DFT results

Compound, Symmetry, Method, Mean atomic volume [Å³ per atom]
intermetallic ScNiGa5, P4/mmm, optB86b-vdW, 16.1